Computed values

SrF2(110) (Fm-3m)/BiOBr(001) (P4/nmm) interface
functional: r2SCAN+rVV10 with HSE06 band edges
valence band offset Ev(SrF2) − Ev(BiOBr): -0.894 eV
conduction band offset Ec(SrF2) − Ec(BiOBr): 5.38 eV

interface of β-(AlxGa1−x)2O3 (x = 0.125) with β-AlGaO3 (substrate: β-Ga2O3(010))
functional: a dielectric-dependent hybrid+SOC
remark: this method failed a lab check: barrier for holes
valence band offset Ev(β-Al0.25Ga1.75O3) − Ev(β-AlGaO3): 0.0517 eV

Ca on Si(111)
functional: r2SCAN with HSE06 band edges
n-type SBH: 0.485 eV
p-type SBH: 0.634 eV
experimental value: Ca on Si: Schottky barrier for electrons = 0.4 eV (300 K, n-type, highest reported value)

interface of InxGa1−xAs (x = 0.9375) with In0.625Al0.375As0.25P0.75 (substrate: In0.75Al0.25As(001))
functional: HSE06+SOC
conduction band offset Ec(In0.625Al0.375As0.25P0.75) − Ec(In0.9375Ga0.0625As): 0.821 eV
valence band offset Ev(In0.9375Ga0.0625As) − Ev(In0.625Al0.375As0.25P0.75): 0.373 eV
theoretical band gap of In0.9375Ga0.0625As: 0.333 eV
theoretical band gap of In0.625Al0.375As0.25P0.75: 1.53 eV

GaAs(100) (F-43m)/Bi2OS2(001) (P4/nmm) junction
functional: r2SCAN+rVV10
interfacial work of separation: 0.561 J/m2
minimum atom–atom distance between film and substrate: 2.78 Å
interfacial dipole shift: 0.608 eV

interface of In0.9375Al0.0625As0.375P0.625 with GaP1−xSbx (x = 0.875) (substrate: InP(001))
functional: HSE06+SOC
conduction band offset Ec(GaP0.125Sb0.875) − Ec(In0.9375Al0.0625As0.375P0.625): 0.597 eV
valence band offset Ev(In0.9375Al0.0625As0.375P0.625) − Ev(GaP0.125Sb0.875): -0.909 eV
theoretical band gap of In0.9375Al0.0625As0.375P0.625: 1.09 eV
theoretical band gap of GaP0.125Sb0.875: 0.773 eV

Pt(111) (Fm-3m)/CuAl2(211) (I4/mcm) junction, lattice match 3
functional: r2SCAN+rVV10
interfacial work of separation: 4.59 J/m2
minimum atom–atom distance between film and substrate: 2.40 Å
ΔΦ (Pt relative to CuAl2): 1.62 eV

SiO2(10-11) (P3221)/C(110) (Fd-3m) junction, lattice match 2
functional: r2SCAN+rVV10
minimum atom–atom distance between film and substrate: 1.40 Å

TaB2(0001) (P6/mmm)/AlN(0001)A (P63mc) junction
functional: r2SCAN+rVV10
remark: this method failed a lab check: work of separation
interfacial work of separation: 4.40 J/m2

Ni3B(011) (Pnma) contact on C(100) (Fd-3m), lattice match 2
functional: r2SCAN+rVV10 with HSE06 band edges
remark: this method failed a lab check: a barrier's change between two metals on one substrate
n-type SBH: 4.45 eV
p-type SBH: 0.850 eV

Fm-3m Ag(111) on F-43m AlSb(110)
functional: r2SCAN+rVV10 with HSE06 band edges
remark: this method failed a lab check: a barrier's change between two metals on one substrate
n-type SBH: 1.03 eV
p-type SBH: 0.527 eV

ZrN(100) (Fm-3m)/NiB(010) (Cmcm) junction
functional: r2SCAN+rVV10
interfacial work of separation: 2.22 J/m2
minimum atom–atom distance between film and substrate: 2.18 Å
ΔΦ (ZrN relative to NiB): -2.96 eV

YSi2(001) (I41/amd)/Sr2Ta2O7(010) (Cmcm) junction
functional: r2SCAN+rVV10
remark: this method failed a lab check: work of separation
interfacial work of separation: 0.466 J/m2

Hf3Be on amorphous ZrO2
functional: r2SCAN meta-GGA
remark: a learned potential made the glass
work function of the separated electrode: 3.68 eV
W_sep (unrelaxed): 4.40 J/m2

ordered Ba0.5Sr0.5O (R-3m)
functional: r2SCAN meta-GGA
ρ_calc: 5.57 g/cm³
decomposition energy ΔEd (compound minus competing phases): 23 meV/atom
crystal binding energy relative to isolated atoms: 5.21 eV per atom

Zn0.3125Cd0.6875Se/Zn0.5Mg0.5Se on Zn0.5Mg0.5Se(001)
functional: HSE06+SOC
conduction band offset Ec(Zn0.5Mg0.5Se) − Ec(Zn0.3125Cd0.6875Se): 0.833 eV
valence band offset Ev(Zn0.3125Cd0.6875Se) − Ev(Zn0.5Mg0.5Se): 0.503 eV
theoretical band gap of Zn0.3125Cd0.6875Se: 1.53 eV
theoretical band gap of Zn0.5Mg0.5Se: 2.86 eV

CaF2(110) (Fm-3m)/Lu2WO6(101) (P2/c) interface, lattice match 3
functional: r2SCAN+rVV10 with HSE06 band edges
valence band offset Ev(CaF2) − Ev(Lu2WO6): -2.44 eV
conduction band offset Ec(CaF2) − Ec(Lu2WO6): 2.32 eV

ZrO2(001) (tetragonal zirconia type)/Ta(110) interface
functional: r2SCAN+rVV10
remark: this method failed a lab check: a work of adhesion's change between two substrates
interfacial work of separation: 2.72 J/m2
work of adhesion (lesser of the work of separation and twice the metal surface energy): 2.72 J/m2
equilibrium wetting angle θeq: 92.8 °

Fm-3m Al(100) on Fm-3m MgS(100)
functional: r2SCAN+rVV10 with HSE06 band edges
remark: this method failed a lab check: a barrier's change between two metals on one substrate
n-type SBH: 1.72 eV
p-type SBH: 2.11 eV

P21/m ZrTe3(10-1) on P63/mmc MoTe2(0001)
functional: r2SCAN+rVV10 with HSE06 band edges
remark: this method failed a lab check: a barrier's change between two metals on one substrate
n-type SBH: 0.534 eV
p-type SBH: 0.675 eV

Fd-3m Si(110) on Pnma Ca2GeO4(010)
functional: r2SCAN+rVV10
interfacial work of separation: 1.49 J/m2
minimum atom–atom distance between film and substrate: 1.69 Å
interfacial dipole shift: 2.15 eV

Tc4N (C2/m), (112) surface
functional: r2SCAN meta-GGA
work function Φ: 4.91 eV

CoSi/GaSb(110) interface
functional: r2SCAN with HSE06 band edges
remark: this method failed a lab check: a barrier's change between two contacts on one III–V crystal; this method failed a lab check: a barrier's change between two nitrides or other such compounds on Si or Ge
n-type SBH: 0.251 eV
p-type SBH: 0.286 eV

TaTe (P-6m2)
functional: r2SCAN+rVV10
average volume per atom: 21.1 Å3/atom